Calculated properties

Q: What does HSE give for V_O with 2 added H near the a-SiO2/a-InGaZnO4 interface (z = 0.7 Å into amorphous InGaZnO4, with z = 0 at interface 2) (remark: one site in one model; one charge is only metastable; this method missed its lab check)?
A: The trap energy ET − EV for the +2/0 transition, with respect to the a-InGaZnO4 valence band is 3.12 eV.